First-principles data

Cu2CoCrO4 in P-3m1
functional: r2SCAN+U
effective mass of electrons: 1.40 m₀